Calculated properties

r²SCAN+rVV10 gives centrosymmetric orthorhombic (Pbcn) HfO2 with Ca dopants on 3.12% and Nb dopants on 6.25% of the metal sites (fully relaxed, single Hf29Nb2CaO64 SQS) an effective coordination number of niobium of 5.5, a mean bond length around Nb of 1.985 Å, an effective coordination number of hafnium of 5.8, a mean bond length around Hf of 2.078 Å, an effective coordination number of calcium of 5.9 and a mean bond length around Ca of 2.258 Å.